First-principles data

According to the RPA on a reaction (on r2SCAN's orbitals), half-Heusler LiMgSb has an energy to release solid antimony in the random-phase approximation of 1.76 eV per Sb atom.